First-principles data

Calculations on oxygen-site sulfur in periclase (magnesium oxide) (charge +1, spin 1/2, about D2h symmetry, nucleus: Mg with 6 O at 2.07 to 2.18 Å, 4.73 Å from the atom with the most spin, mean of 4 alike) with DD-PBE0 on HSE06 geometries (remark: the isotropic part lacks core polarization) yield a ²⁵Mg Fermi contact term a_iso of 0.66 MHz and a b(²⁵Mg) = (A∥ − a)/2 of -0.14 MHz. With r²SCAN on HSE06 geometries, we obtain for the magnesium-silicon pair (Mg_C–Si_C) in C (carbon) [Fd-3m] (charge +1, spin 1/2, about Cs symmetry, nucleus: Mg with 9 C at 1.82 to 2.12 Å and 1 Si at 2.23 Å, part of the defect, 1.85 Å from the atom with the most spin) (remark: probably depends on the cell's size; the isotropic part lacks core polarization) a ²⁵Mg Fermi contact term a_iso of 0.10 MHz and a b(²⁵Mg) = (A∥ − a)/2 of -1.54 MHz. With PBEsol on HSE06 geometries, we obtain for the magnesium-tantalum pair (Mg_Hf–Ta_Hf) in ordered Hf0.5Zr0.5O2 [Pc] (polar orthorhombic phase, Hf and Zr in alternate (001) planes, charge -2, spin 1/2, about C1 symmetry, nucleus: Mg with 6 O at 2.07 to 2.30 Å, part of the defect, 3.59 Å from the atom with the most spin) (remark: the isotropic part lacks core polarization) a ²⁵Mg Fermi contact term a_iso of -0.02 MHz and a b(²⁵Mg) = (A∥ − a)/2 of -0.08 MHz. With PBEsol on HSE06 geometries, we obtain for the magnesium-phosphorus pair (Mg_Ga–P_N) in wurtzite gallium nitride [P6_3mc] (charge 0, spin 1/2, about C3v symmetry, nucleus: Mg with 3 N at 1.99 Å and 1 P at 2.49 Å, part of the defect, 2.49 Å from the atom with the most spin) (remark: the isotropic part lacks core polarization) a ²⁵Mg Fermi contact term a_iso of 2.66 MHz and a b(²⁵Mg) = (A∥ − a)/2 of -1.30 MHz. With r²SCAN on HSE06 geometries, we obtain for the carbon-magnesium pair (C_O–Mg_Hf) in monoclinic hafnium oxide [P2_1/c] (charge -1, spin 1/2, on the O site with 3 Hf at a mean 2.08 Å, about C1 symmetry, nucleus: Mg with 6 O at 2.10 to 2.30 Å and 1 C at 2.34 Å, part of the defect, 2.34 Å from the atom with the most spin) (remark: this charge is never the stable one; the isotropic part lacks core polarization) a ²⁵Mg Fermi contact term a_iso of -0.64 MHz and a b(²⁵Mg) = (A∥ − a)/2 of -0.39 MHz. With HSE, we obtain for Mg on Ga's site next to Zn on Ga's site in zinc-blende GaP [F-43m] (charge -1, spin 1/2, about Cs symmetry, nucleus: Mg with 4 P at 2.45 to 2.52 Å, part of the defect, 2.52 Å from the atom with the most spin) (remark: probably depends on the cell's size; the isotropic part lacks core polarization) a ²⁵Mg Fermi contact term a_iso of 2.15 MHz and a b(²⁵Mg) = (A∥ − a)/2 of -1.34 MHz. Calculations on the magnesium-vacancy pair (Mg_Zr–v_O) in monoclinic zirconia [P2_1/c] (charge +1, spin 1/2, on the O site with 3 Zr at a mean 2.09 Å, about C1 symmetry, nucleus: Mg with 6 O at 2.06 to 2.19 Å, part of the defect, 2.19 Å from the atom with the most spin) with HSE (remark: this charge is never the stable one; the isotropic part lacks core polarization) yield a ²⁵Mg Fermi contact term a_iso of 2.42 MHz and a b(²⁵Mg) = (A∥ − a)/2 of -0.34 MHz. Calculations on Mg on In's site next to P on In's site in zinc-blende InP [F-43m] (charge 0, spin 1/2, about C1 symmetry, nucleus: Mg with 4 P at 2.50 to 2.64 Å, part of the defect, 4.78 Å from the atom with the most spin) with DD-PBE0 on HSE06 geometries (remark: the isotropic part lacks core polarization) yield a ²⁵Mg Fermi contact term a_iso of 0.32 MHz and a b(²⁵Mg) = (A∥ − a)/2 of -0.03 MHz. Calculations on the aluminum-magnesium pair (Al_Si–Mg_Si) in beta-silicon nitride (charge 0, spin 1/2, about C1 symmetry, nucleus: Mg with 4 N at 1.91 to 2.05 Å, part of the defect, 2.05 Å from the atom with the most spin) with r²SCAN on HSE06 geometries (remark: the isotropic part lacks core polarization) yield a ²⁵Mg Fermi contact term a_iso of 2.27 MHz and a b(²⁵Mg) = (A∥ − a)/2 of -0.13 MHz. Calculations on the magnesium-zirconium pair (Mg_Al–Zr_Al) in w-aluminum nitride (charge -1, spin 1/2, about Cs symmetry, nucleus: Mg with 4 N at 2.00 to 2.07 Å, part of the defect, 2.94 Å from the atom with the most spin) with r²SCAN on HSE06 geometries (remark: the isotropic part lacks core polarization) yield a ²⁵Mg Fermi contact term a_iso of 0.29 MHz and a b(²⁵Mg) = (A∥ − a)/2 of 0.16 MHz. Calculations on the hafnium-magnesium pair (Hf_Al–Mg_Al) in sapphire (alumina) (charge -1, spin 1/2, about C3 symmetry, nucleus: Mg with 6 O at 1.96 to 2.13 Å, part of the defect, 2.78 Å from the atom with the most spin) with r²SCAN on HSE06 geometries (remark: the isotropic part lacks core polarization) yield a ²⁵Mg Fermi contact term a_iso of -0.19 MHz and a b(²⁵Mg) = (A∥ − a)/2 of -0.39 MHz.